HSE06 predicts that the (Be_{Si}–Ti_{Si}) defect complex in 4H-silicon carbide [P6_3mc] (4H polytype, charge -1, spin 1/2, on the hexagonal site of Si and the quasi-cubic site of Si, about C1 symmetry, nucleus: Si with 4 C at 1.86 to 1.90 Å, 1.86 Å from the atom with the most spin, the 2nd highest in isotropic coupling's size of 3 such) (remark: the isotropic part lacks core polarization) has a ²⁹Si A-tensor principal component of least magnitude of 25.0 MHz, a ²⁹Si principal hyperfine coupling constant (intermediate in magnitude) of 25.7 MHz and a ²⁹Si principal hyperfine coupling constant of largest magnitude of 27.5 MHz.
HSE06 predicts that the (Au_{Si}–Li_{i}) defect complex in Si (silicon) (charge +1, spin 3/2, about C3v symmetry, nucleus: Si with 3 Si at 2.35 to 2.38 Å, 1 Au at 2.47 Å and 1 Li at 2.77 Å, 2.47 Å from the atom with the most spin, mean of 3 alike) (remark: the ground state is unsure; the isotropic part lacks core polarization) has a ²⁹Si A-tensor principal component of least magnitude of -19.3 MHz, a ²⁹Si principal hyperfine coupling constant (intermediate in magnitude) of -19.3 MHz and a ²⁹Si principal hyperfine coupling constant of largest magnitude of -50.8 MHz.